When interstitial C at the asymmetric 48.9° Σ51 (1 -4 0)/(-10 -2 7) grain boundary in bcc Mo (number 2 of 123 candidate sites, most stable first, ranked by a machine-learned force field, solute areal density 0.81 nm⁻²) is calculated with DFT-PBEsol (remark: not checked against measurements), the energy change on moving the solute from its most stable site in bulk Mo to this site (negative if bound) is -2.26 eV.